ωB97M-V//ωB97X-D3(BJ) predicts that gaseous Cu(CH3C(O)CHC(CH2)O)(acac) (acac: acetylacetonate) has a ground-state spin multiplicity (2S+1) of 3.
ωB97M-V//ωB97X-D3(BJ) gives gaseous IrOF4⁻ (anion of: tetrafluorooxoiridium) a multiplicity of the electronic ground state of 3.
ωB97M-V//PBE0-D3(BJ) gives gaseous Sn(allyl)2 a ground-state spin multiplicity (2S+1) of 1.
ωB97M-V//ωB97X-D3(BJ) predicts that gaseous TaH2Cl2⁻ (anion of: dichlorodihydridotantalum) has a multiplicity of the electronic ground state of 3.
ωB97M-V//ωB97X-D3(BJ) predicts that gaseous OsO (name: osmium monoxide) (remark: a ground state's spin is unsure; spin-contaminated; lacks the spin-orbit correction) has a multiplicity of the electronic ground state of 1.
ωB97M-V//ωB97X-D3(BJ) gives gaseous RuI(CO) (name: carbonyliodoruthenium) (remark: a ground state's spin is unsure) a multiplicity of the electronic ground state of 4.
ωB97M-V//ωB97X-D3(BJ) gives gaseous Co(SiCl3)(CO)2⁻ (anion of: dicarbonyl(trichlorosilyl)cobalt) a multiplicity of the electronic ground state of 2.
ωB97M-V//ωB97X-D3(BJ) predicts that gaseous ReF3 (name: rhenium trifluoride) has a multiplicity of the electronic ground state of 3.
ωB97M-V//ωB97X-D3(BJ) predicts that gaseous CHClBr⁻ (anion of: bromochloromethyl radical) has a multiplicity of the electronic ground state of 1.
ωB97M-V//ωB97X-D3(BJ) gives gaseous TiBr⁻ (anion of: titanium monobromide) a multiplicity of the electronic ground state of 3.
ωB97M-V//PBE0-D3(BJ) predicts that gaseous CBr has a ground-state spin multiplicity (2S+1) of 2.
ωB97M-V//ωB97X-D3(BJ) predicts that gaseous SiCl(NMe2) (name: chloro(dimethylamido)silicon) has a multiplicity of the electronic ground state of 1.
ωB97M-V//ωB97X-D3(BJ) gives gaseous TaMeCl3⁺ (cation of: trichloro(methyl)tantalum) a multiplicity of the electronic ground state of 1.
ωB97M-V//ωB97X-D3(BJ) predicts that gaseous Mo(iPrCp)2⁻ (anion of: bis(isopropylcyclopentadienyl)molybdenum) has a multiplicity of the electronic ground state of 2.
ωB97M-V//ωB97X-D3(BJ) predicts that gaseous ReBr3⁻ (anion of: rhenium tribromide) has a multiplicity of the electronic ground state of 6.
ωB97M-V//ωB97X-D3(BJ) gives gaseous MnCp⁻ (anion of: (cyclopentadienyl)manganese) a multiplicity of the electronic ground state of 6.
ωB97M-V//ωB97X-D3(BJ) predicts that gaseous OsS⁺ (cation of: osmium monosulfide) (remark: a ground state's spin is unsure) has a multiplicity of the electronic ground state of 6.
ωB97M-V//ωB97X-D3(BJ) gives gaseous RuO(OH)2⁺ (cation of: dihydroxooxoruthenium) a multiplicity of the electronic ground state of 2.
ωB97M-V//ωB97X-D3(BJ) gives gaseous Mn(CO)2⁺ (cation of: dicarbonylmanganese) a multiplicity of the electronic ground state of 5.
ωB97M-V//ωB97X-D3(BJ) predicts that gaseous Cr(CO)2 (name: dicarbonylchromium) (remark: spin-contaminated) has a multiplicity of the electronic ground state of 5.
ωB97M-V//ωB97X-D3(BJ) gives gaseous HfOI⁻ (anion of: iodooxohafnium) a multiplicity of the electronic ground state of 1.
ωB97M-V//ωB97X-D3(BJ) predicts that gaseous FeOCl2⁻ (anion of: dichlorooxoiron) has a multiplicity of the electronic ground state of 6.
ωB97M-V//PBE0-D3(BJ) predicts that gaseous Ag(dmap) (dmap: 1-dimethylamino-2-propoxo) has a ground-state spin multiplicity (2S+1) of 1.
ωB97M-V//ωB97X-D3(BJ) predicts that gaseous Mo(C2Me2)(CO)4⁻ (anion of: (2-butyne)tetracarbonylmolybdenum) has a multiplicity of the electronic ground state of 2.